Calculated properties

Al3MnBa in Pm-3m, No. 221, neutral Al vacancy (V_{Al}), supercell size: 40 atoms
functional: rMS-RPBEl
remark: doubtful: the cells may be in different spin or electronic states, so their differences needn't come from the stated change
density of electronic states g(E) within roughly 0.4 eV on either side of the Fermi level: 0.413 states/eV per atom

Sn8La2Mg in Cmmm, No. 65, Ge substitutional on Sn (Ge_{Sn}) (site 2 of 3), 1-in-24 replacement
functional: DFT-LDA
density of electronic states g(E) within roughly 0.4 eV on either side of the Fermi level: 0.490 states/eV per atom

In2Pt8P in P4/mmm, No. 123, neutral In on the Pt site (In_{Pt}) (site 3 of 3), supercell size: 33 atoms
functional: r²SCAN
density of electronic states g(E) within roughly 0.4 eV on either side of the Fermi level: 0.285 states/eV per atom

PtCa2SrBa in P2/m, No. 10, La substitutional on Ca (La_{Ca}), 1-in-12 replacement
functional: r²SCAN
density of electronic states g(E) within roughly 0.4 eV on either side of the Fermi level: 0.791 states/eV per atom

MoPt2Si3 in Pmc21, Co substituting for Pt (10-fold site), 1 in 8
functional: r2SCAN+rVV10
density of electronic states g(E) within roughly 0.4 eV on either side of the Fermi level: 0.195 states/eV per atom

Cu19Ag in P-1, No. 2, neutral Cu vacancy (V_{Cu}) (site 9 of 10), supercell size: 40 atoms
functional: rev-vdW-DF2
density of electronic states g(E) within roughly 0.4 eV on either side of the Fermi level: 0.298 states/eV per atom

In3NiY3Si2 in P31m, No. 157, neutral Y vacancy (V_{Y}), supercell size: 27 atoms
functional: DFT-LDA
density of electronic states g(E) within roughly 0.4 eV on either side of the Fermi level: 0.448 states/eV per atom

AlTa2HfC2 in P63/mmc, No. 194
functional: DFT-LDA
density of electronic states g(E) within roughly 0.4 eV on either side of the Fermi level: 0.279 states/eV per atom

Ta4InC2As in P-6m2, Sb substituting for As, 1 in 4
functional: r²SCAN
density of electronic states g(E) within roughly 0.4 eV on either side of the Fermi level: 0.373 states/eV per atom

Zn3Pt in Pm-3m, No. 221, neutral Zn vacancy (V_{Zn}), supercell size: 32 atoms
functional: vdW-DF2
density of electronic states g(E) within roughly 0.4 eV on either side of the Fermi level: 0.346 states/eV per atom

ZrHfN in P2/m, No. 10
functional: optB88-vdW
density of electronic states g(E) within roughly 0.4 eV on either side of the Fermi level: 0.716 states/eV per atom

Y3GeC in Cmcm, No. 63
functional: mBEEF
density of electronic states g(E) within roughly 0.4 eV on either side of the Fermi level: 0.663 states/eV per atom

PtIr5Sc6 in Cmmm, No. 65, neutral Sc on the Ir site (Sc_{Ir}) (site 3 of 3), supercell size: 36 atoms
functional: r2SCAN+D3(BJ)+SOC
density of electronic states g(E) within roughly 0.4 eV on either side of the Fermi level: 0.438 states/eV per atom

ReMo2NbS8 in Pmm2, No. 25, F substitutional on S (F_{S}) (next to 1 Mo and 2 Nb), 1-in-16 replacement
functional: r2SCAN+D3(BJ)
density of electronic states g(E) within roughly 0.4 eV on either side of the Fermi level: 0.305 states/eV per atom

AlPd5Nb in P4/mmm, No. 123, neutral Pd on the Al site (Pd_{Al}), supercell size: 28 atoms
functional: SG4
density of electronic states g(E) within roughly 0.4 eV on either side of the Fermi level: 0.302 states/eV per atom

IrAlO4 in Cmmm
functional: r²SCAN
density of electronic states g(E) within roughly 0.4 eV on either side of the Fermi level: 0.431 states/eV per atom
Voigt–Reuss–Hill shear modulus: 126.6 GPa
Hill-averaged Young's modulus: 325.1 GPa
Poisson's ratio (Voigt–Reuss–Hill average): 0.284
longitudinal acoustic velocity (polycrystalline average): 7.254 km/s
aggregate shear-wave velocity V_S: 3.984 km/s

orthorhombic TiLaO3 in Pnma, No. 62
functional: DFT-LDA
density of electronic states g(E) within roughly 0.4 eV on either side of the Fermi level: 0.433 states/eV per atom

Y4SbAsSe2 in P2/m, neutral As-on-Se antisite (site 1 of 2), 32-atom cell
functional: r2SCAN+SOC
density of electronic states g(E) within roughly 0.4 eV on either side of the Fermi level: 0.313 states/eV per atom

SnHgCu2S2Te2 in C2, No. 5, Mg substitutional on Cu (Mg_{Cu}), 1-in-8 replacement
functional: HSE
density of electronic states g(E) within roughly 0.4 eV on either side of the Fermi level: 0.175 states/eV per atom

NbMnPd2 in P4/mmm
functional: OFR2
density of electronic states g(E) within roughly 0.4 eV on either side of the Fermi level: 0.523 states/eV per atom
degree of spin polarisation around E_F: -77.03 %
largest atomic spin magnetic moment: 3.083 μ_B

PtCoY2C in P4/mmm, No. 123, Zn substitutional on Co (Zn_{Co}), 1-in-6 replacement
functional: GGA-PBEsol
density of electronic states g(E) within roughly 0.4 eV on either side of the Fermi level: 0.500 states/eV per atom

InYb3C in Pm-3m, No. 221, Mg substitutional on In (Mg_{In}), 1-in-8 replacement
functional: GGA-PBEsol
remark: doubtful
density of electronic states g(E) within roughly 0.4 eV on either side of the Fermi level: 5.237 states/eV per atom

Ga2Ni3W in P4/mmm, No. 123
functional: GGA-PBEsol
density of electronic states g(E) within roughly 0.4 eV on either side of the Fermi level: 0.651 states/eV per atom

Y2Zn5Si in P21/m, Cu substituting for Zn (3-fold site), 1 in 20
functional: r²SCAN
density of electronic states g(E) within roughly 0.4 eV on either side of the Fermi level: 0.351 states/eV per atom

AlCr8Ta2Hf in P3m1, No. 156, neutral Cr vacancy (V_{Cr}) (site 1 of 4), supercell size: 36 atoms
functional: vdW-DF3-opt2
density of electronic states g(E) within roughly 0.4 eV on either side of the Fermi level: 0.890 states/eV per atom

Ni4HfMg in F-43m, No. 216, neutral H interstitial (H_{i}), supercell size: 24 atoms
functional: DFT-LDA
density of electronic states g(E) within roughly 0.4 eV on either side of the Fermi level: 0.721 states/eV per atom

BaIn4Ga3 in P4/mmm, Sr substituting for Ba, 1 in 4
functional: HSE12
density of electronic states g(E) within roughly 0.4 eV on either side of the Fermi level: 0.271 states/eV per atom

WMoPtAl9 in P312, neutral Al vacancy (site 2 of 4), 36-atom cell
functional: r²SCAN
density of electronic states g(E) within roughly 0.4 eV on either side of the Fermi level: 0.435 states/eV per atom

CdO in Fm-3m, No. 225, Te substitutional on Cd (Te_{Cd}), x_Te = 6.25%
functional: GGA-PBEsol
density of electronic states g(E) within roughly 0.4 eV on either side of the Fermi level: 0.071 states/eV per atom

ZrY3As4 in Cmmm, No. 65
functional: r2SCAN-L
density of electronic states g(E) within roughly 0.4 eV on either side of the Fermi level: 0.269 states/eV per atom

Ir3Si in I4/mcm, No. 140, vanadium substitutional on Si, 1-in-8 replacement
functional: r²SCAN
density of electronic states g(E) within roughly 0.4 eV on either side of the Fermi level: 0.520 states/eV per atom

Al6PtRh5 in C2/m, No. 12, Pb substitutional on Al (Pb_{Al}) (next to 6 Al, 2 Pt and 6 Rh), 1-in-18 replacement
functional: GGA-PBEsol
density of electronic states g(E) within roughly 0.4 eV on either side of the Fermi level: 0.294 states/eV per atom